{"formula": "HfSnS4", "sg": "P-3m1", "case": "+1.2% biaxial strain in the (0001) plane", "xc": "vdW-DF-cx", "computed smallest direct gap [eV]": 1.562}
{"formula": "AlB7N8", "sg": "P-6m2", "xc": "r2SCAN+SOC", "computed smallest direct gap [eV]": 3.288}
{"formula": "tetragonal Ru2Si3", "sg": "P-4c2", "case": "+1.5% biaxial strain in the (001) plane, other dimensions held", "xc": "HSE06@PBE", "computed smallest direct gap [eV]": 0.731, "observed": "unstrained Ru2Si3 (high-temperature, P-4c2): band gap = 0.44 eV (thermal gap)"}
{"formula": "Cd2As3I", "sg": "C2/c", "case": "+4.5% (001) biaxial strain", "xc": "PBE+D3(BJ)", "computed smallest direct gap [eV]": 0.756}